Be2YN2Cl (P-6m2), -0.8% biaxial strain parallel to (0001) by HSE06@PBE → calculated bandgap energy 2.20 eV